compound & space group & system & functional & result \\
\hline
Na2SnGeI3Br3 & R3 & - & r²SCAN+rVV10 & bulk modulus 9 GPa \\
Hf$_{2}$N$_{3}$Sr & #164 & - & DFT (r2SCAN) & magnetic moment 0.0 μB per atom \\
CsY2BiO6 & R-3 & - & DFT (r2SCAN) & volume 21 Å³ per atom \\
O$_{4}$SiZn$_{2}$-II & - & temperature: 300 & DFT (r2SCAN) & lattice thermal conductivity along c at 300 K by the Boltzmann equation in r2SCAN 11.02 W/(m K) \\